When the (11-20)-oriented 180° wall in LiTaO₃ (R3c) (180° Y wall under -2% basal-plane biaxial strain) is calculated with r2SCAN+rVV10 (remark: not checked against measurements), the critical electric field for barrier-free rigid-wall translation at 0 K is 5.5 MV/cm.